{"compound": "Ru(0001)-p(2×2)-O (θ = 1/4, hcp sites)", "system": "I atom (bonded to Si) of intact adsorbed SiH2I2, surface concentration Γ = 0.99 nm⁻²", "method": "r²SCAN+rVV10", "remark": "at best metastable, as a reacted form is lower", "bond length d(I-Si) [Å]": 2.56, "height above the topmost non-hydrogen atom of the adsorbate-free surface [Å]": 4.4}
{"compound": "dried amorphous SiO2 surface with strained, exposed Si and a free OH density of 1.4 nm⁻²", "system": "I atom (in HI2Si; bonded to Si; one of 2 alike) of reacted SiH2I2 (split into HI2Si (on O) and H (on Si)), surface concentration Γ = 0.69 nm⁻²", "method": "r²SCAN+rVV10", "remark": "one small patch, and a learned potential made the glass; the surface is metastable, as it has a lower form; other products may be lower", "bond length d(I-Si) [Å]": 2.45, "height above the topmost non-hydrogen atom of the adsorbate-free surface [Å]": 2.5}
{"compound": "β-Si3N4(0001) slab terminated by 6.0 NH2 and 6.0 NH per square nanometer of surface", "system": "I atom (bonded to Si; accepting an H bond from N) of intact adsorbed SiH2I2, surface concentration Γ = 0.67 nm⁻²", "method": "r²SCAN+rVV10", "bond length d(I-Si) [Å]": 2.70, "hydrogen-bond distance to the H of the donor N–H group [Å]": 2.88, "height above the topmost non-hydrogen atom of the adsorbate-free surface [Å]": 3.3}
{"compound": "bare Si(100), with buckled dimers (p(2×2))", "system": "I atom (in I2Si; bonded to Si, and to Si of the surface; one of 2 alike) of reacted SiI4 (split into I2Si (on Si) and 2 × I (on Si)), coverage 0.85 per nm²", "method": "r²SCAN+rVV10", "remark": "other products may be lower", "bond length d(I-Si) [Å]": 2.78, "iodine–silicon bond distance to the surface [Å]": 2.64, "height above the topmost non-hydrogen atom of the adsorbate-free surface [Å]": 2.2}
{"compound": "clean NiSi(010) (Pnma setting, b the shortest axis)", "system": "I atom (bonded to Si, and to Si of the surface) of intact adsorbed SiH2I2, surface concentration Γ = 0.89 nm⁻²", "method": "r²SCAN+rVV10", "remark": "the thin slab distorts; the surface is metastable, as it has a lower form; partly dissociated, with a bond stretched by over 18%; at best metastable, as a reacted form is lower", "bond length d(I-Si) [Å]": 2.73, "iodine–silicon bond distance to the surface [Å]": 2.70, "height above the topmost non-hydrogen atom of the adsorbate-free surface [Å]": 2.4}
{"compound": "bare a-InGaZnO4", "system": "I atom (bonded to Si, and to Ga of the surface) of intact adsorbed SiH2I2, surface concentration Γ = 0.86 nm⁻²", "method": "r²SCAN+rVV10", "remark": "one small patch, and a learned potential made the glass; at best metastable, as a reacted form is lower", "bond length d(I-Si) [Å]": 2.68, "iodine–gallium bond distance to the surface [Å]": 2.87, "height above the topmost non-hydrogen atom of the adsorbate-free surface [Å]": -0.3}